DFT results

At the r2SCAN, from the optical spectrum level, Nb3AlB5 in P-62m (wavelength: 633, thickness: 10) shows a plasma frequency ω_p of the free electrons of 5.28 eV.
According to r2SCAN, from the optical spectrum, LuNi in Pnma, no. 62 has a plasma frequency ω_p of the free electrons of 4.07 eV.
At the r2SCAN+rVV10, from the optical spectrum level, Ta2Si2C3P2 in P-3m1, no. 164 shows a plasma frequency ω_p of the free electrons of 2.20 eV.
At the PBEsol, from the optical spectrum level, Pd3CuIn2 in P-3m1, no. 164 (wavelength: 633, thickness: 10) shows a plasma frequency ω_p of the free electrons of 7.29 eV.
According to r2SCAN, from the optical spectrum, Li2Ni12P7 in P-6, no. 174 has a plasma frequency ω_p of the free electrons of 2.76 eV.
According to r2SCAN, from the optical spectrum, Pd5AlI2 in I4/mmm has a plasma frequency ω_p of the free electrons of 2.16 eV.
According to r2SCAN, from the optical spectrum, Y3Pd in Pnma has a plasma frequency ω_p of the free electrons of 1.57 eV.
At the r2SCAN, from the optical spectrum level, AgAlGe in Ima2 shows a plasma frequency ω_p of the free electrons of 6.31 eV.
At the r2SCAN, from the optical spectrum level, PtAlSi in Pnma shows a plasma frequency ω_p of the free electrons of 6.26 eV.
According to r2SCAN, from the optical spectrum, YGaC3 in P6/mmm, no. 191 has a plasma frequency ω_p of the free electrons of 3.83 eV.
At the r2SCAN, from the optical spectrum level, TlPbO3 in R3c shows a plasma frequency ω_p of the free electrons of 2.32 eV.